First-principles data

tetragonal TiAl2BaO6 [P4/mmm, No. 123]; evGW0@r²SCAN; calculated bandgap 1.5 eV